{"formula": "triclinic niobyl arsenate (NbAsO5)", "sg": "P-1", "case": "compare: structure", "xc": "RPBE", "V_RPBE [Å^3/atom]": 11.34, "formation energy computed using the RPBE functional [eV atom⁻¹]": -1.614}
{"formula": "orthorhombic RbK4Li2Te2", "sg": "Pnma", "case": "compare: mixture", "xc": "RPBE", "V_RPBE [Å^3/atom]": 48.59, "formation energy computed using the RPBE functional [eV atom⁻¹]": -0.675}
{"formula": "tetragonal Pd5Ag2Au5", "sg": "P-4m2", "case": "compare: elements", "xc": "RPBE", "V_RPBE [Å^3/atom]": 17.27, "formation energy computed using the RPBE functional [eV atom⁻¹]": -0.102}
{"formula": "Ni2Al2GeSi", "sg": "Pnma", "case": "compare: mixture", "xc": "RPBE", "V_RPBE [Å^3/atom]": 14.89, "formation energy computed using the RPBE functional [eV atom⁻¹]": -0.419}
{"formula": "ZnMn4N5", "sg": "I4/m", "case": "compare: mixture", "xc": "RPBE", "V_RPBE [Å^3/atom]": 9.54, "formation energy computed using the RPBE functional [eV atom⁻¹]": 0.006, "highest RPBE on-site magnetic moment [μ_B]": 3.05}
{"formula": "hexagonal CaCu2Al", "sg": "P6_3/mmc", "case": "compare: mixture", "xc": "RPBE", "V_RPBE [Å^3/atom]": 20.31, "formation energy computed using the RPBE functional [eV atom⁻¹]": -0.266}
{"formula": "hexagonal LiMg3Ti2B12", "sg": "P6mm", "case": "compare: mixture", "xc": "RPBE", "V_RPBE [Å^3/atom]": 9.39, "formation energy computed using the RPBE functional [eV atom⁻¹]": -0.400}
{"formula": "rhombohedral CuZnS2", "sg": "R3m", "case": "compare: mixture", "xc": "RPBE", "V_RPBE [Å^3/atom]": 19.65, "formation energy computed using the RPBE functional [eV atom⁻¹]": -0.424}